First-principles data

- tetragonal V2NiPt9 [P4/mmm]: r2SCAN meta-GGA net spin moment 0.1 μ_B/atom
- Ti5Rh4Cu [P4/mmm]: r2SCAN meta-GGA net spin moment 0.0 μ_B/atom
- orthorhombic ScZr2Fe [Pnma]: r2SCAN meta-GGA net spin moment 0.0 μ_B/atom
- tetragonal Ra2LaCu2TaO8 [P4/mmm]: r2SCAN meta-GGA net spin moment 0.0 μ_B/atom
- CdMn2O4 [I41/amd]: r2SCAN+U net spin moment 0.0 μ_B/atom
- rhombohedral NaBi2FeO6 [R3]: r2SCAN+U net spin moment 0.0 μ_B/atom
- LaCeHgO2 [I4mm]: r2SCAN meta-GGA net spin moment 0.3 μ_B/atom
- monoclinic NaNpGeO5 [C2/c]: r2SCAN+U net spin moment 0.0 μ_B/atom